DFT results

Q: What does HSE06 hybrid DFT give for the Ga(Si)–H(i) pair in α-quartz SiO2 (#154) (most favourable atomic arrangement for each defect charge) (remark: the supercell may bias an open shell's anisotropy; not checked against measurements)?
A: The lowest of the three principal elastic dipole components, charge +1, Fermi level pinned to the VBM (positive = lattice dilation) is -2.4 eV, the intermediate principal value of the elastic dipole tensor (positive = expansive) for charge state +1, Fermi level at the VBM is 3.0 eV and the maximum principal elastic dipole, charge +1, EF − E_VBM = 0 (positive for expansion) is 4.5 eV.